With r2SCAN meta-GGA, we obtain for ZnGa2S4 (space group Fd-3m) a low-frequency dielectric constant of 14.

With r2SCAN meta-GGA, we obtain for CrRuAl₃ (space group P4mm) a formation energy from the elements of -0.4 eV atom⁻¹.

Calculations on the (110) surface of Zn2SiO4 (space group I-42d) with r2SCAN meta-GGA yield a valence band maximum below the vacuum level of 7.9 eV.

Calculations on Tl2UO6 (space group Pbcn) with r2SCAN+rVV10 yield a magnetic moment of 0.0 μB/atom.

Calculations on LiHoCdP2 (space group P2/m) with r2SCAN meta-GGA (remark: 4f levels left out) yield a calculated E_gap of 0.7 eV.

With r2SCAN meta-GGA, we obtain for BaCoO2 (space group I-42d) a formation energy from the elements of -1.9 eV atom⁻¹.

With r2SCAN+rVV10, we obtain for NbP (space group P-6m2) (no spin) a V/N of 16 Å³ per atom.

With r2SCAN meta-GGA, we obtain for MoCr3H4 (space group P63/mmc) a magnetic moment of 0.3 μB/atom.

Calculations on zincblende MgTe with r2SCAN meta-GGA yield an incompressibility of 37 GPa.

Calculations on Y₈MnFe₄Sc₃O₂₄ (space group Cc) with HSE06 hybrid DFT yield a magnetic moment of 0.0 μB/atom.

Calculations on FeGa₄Al (space group I4/mcm) with r2SCAN meta-GGA yield a ρ_calc of 6.34 g cm⁻³, an E_hull (compound itself excluded from the hull) of 49 meV atom⁻¹, a crystal binding energy relative to isolated atoms of 3.32 eV atom⁻¹ and a D(EF) of 0.33 per eV per atom.

Calculations on the (001) surface of Mn2TiSi (space group P4/mmm) with r2SCAN meta-GGA yield a surface formation energy of 1.6 J m-2.

With r2SCAN meta-GGA, we obtain for the (112) surface plane of CsAgI₂ (space group I4/mcm) a surface formation energy of 0.1 J m-2.

Calculations on Fe₆InRh₅O₁₈ (space group P3̄1m) with r2SCAN+U yield a V/N of 11 Å³ per atom.

Calculations on Mg₃VO₄ (space group Pm3̄m) with r2SCAN+U yield a ρ_calc of 4.08 g cm⁻³ and an E_hull (compound itself excluded from the hull) of 18 meV atom⁻¹.

With r2SCAN meta-GGA, we obtain for Cu₆GeWS₈ (space group F4̄3m) (remark: the crystal is unstable) an energy released on O₂ uptake of 4.65 eV per molecule.

With r2SCAN+rVV10, we obtain for GaTiAsO₆ (space group P3̄1c) a ρ_calc of 5.68 g cm⁻³, an E_hull (compound itself excluded from the hull) of 155 meV atom⁻¹ and a crystal binding energy relative to isolated atoms of 5.23 eV atom⁻¹.

With DD-r2SCANH with spin-orbit coupling, we obtain for chalcopyrite CdSiAs2 (space group I-42d) an energy by which the lowest direct gap exceeds the band gap with the DD-r2SCANH functional of 0.00 eV.

Calculations on NiTi₇N₈ (space group Fm3̄m) (double counting: fixed, bands: pbesol, kelvin: 600) with PBEsol+DMFT at 600 K with a fixed double counting, paramagnetic yield a band gap of the paramagnetic state from DMFT of 0.0 eV, a DMFT mass enhancement of 2.32, a Sommerfeld constant per formula unit calculated within DMFT of 86.3 mJ/(mol K²), a maximum single-axis long-lived local moment of the paramagnetic phase from DMFT of 1.19 μ_B and a largest equal-time local moment along one axis in DMFT of 1.43 μ_B.

Calculations on SrNiN (space group Cmcm) with r2SCAN meta-GGA (remark: not an altermagnet) yield a maximum spin polarization of the current over all directions of 0.00 %, a max. AM spin splitting of 0.00 eV and an avg. altermagnetic splitting ΔE_avg of 0.000 eV.

Calculations on Zn₄InP₅ (space group P2₁/m) with r2SCAN+rVV10 yield a magnetic moment of 0.0 μB/atom.

With r2SCAN linear response, we obtain for MnN (space group P6₃/mmc) a spin-wave bandwidth (linear response) of 504 meV, a Weiss constant θ from linear-response Jij of -66 K, a spin-wave speed c from linear-response exchange parameters of 71.5 km/s and a Néel temperature in the mean-field approximation (linear response) of 1603 K.

With HSE06 hybrid DFT, we obtain for PbCd₅O₂(OH)₆F₄ (space group P1) a calculated min. direct gap of 2.40 eV and a calculated band-gap energy (incl. SOC) of 2.39 eV.

With HSE06 hybrid DFT, we obtain for LaV₃O₆ (space group C2/m) a maximum on-site magnetic moment of 1.47 μ_B, a magnetic polarization J of 0.00 T and a magnetic energy difference ΔE = E_other − EFM (lowest-energy other order) of -72 meV per magnetic atom.

Calculations on KNiO2 (space group C2/c) with r2SCAN+U yield a magnetic moment of 0.0 μB/atom.

Calculations on YInHfTe₅ (space group Pm) with r2SCAN+rVV10 yield a magnetic moment of 0.0 μB/atom.

With r2SCAN meta-GGA, we obtain for Ba2Al2Te5 (space group C2/c) a ρ_calc of 4.66 g cm⁻³, an E_hull (compound itself excluded from the hull) of 53 meV atom⁻¹ and a crystal binding energy relative to isolated atoms of 3.77 eV atom⁻¹.

With r2SCAN meta-GGA, we obtain for Y3MoN5 (space group P4/nmm) a ρ_calc of 5.21 g cm⁻³, an E_hull (compound itself excluded from the hull) of 40 meV atom⁻¹ and a crystal binding energy relative to isolated atoms of 6.11 eV atom⁻¹.

Calculations on PbAlF7 (space group P21) with r2SCAN meta-GGA yield a ρ_calc of 5.64 g cm⁻³, an E_hull (compound itself excluded from the hull) of 41 meV atom⁻¹ and a crystal binding energy relative to isolated atoms of 4.22 eV atom⁻¹.

Calculations on AlB (space group P2/m) with r2SCAN meta-GGA yield a ρ_calc of 2.89 g cm⁻³, an E_hull (compound itself excluded from the hull) of 34 meV atom⁻¹, a crystal binding energy relative to isolated atoms of 4.90 eV atom⁻¹ and a D(EF) of 0.18 per eV per atom.

With r2SCAN+U, we obtain for the (110) surface plane of RbFeO₂ (space group Pna2₁) a valence band maximum below the vacuum level of 3.4 eV.

Calculations on V₃Rh₅ (space group Amm2) with r2SCAN meta-GGA yield a magnetic moment of 0.0 μB/atom.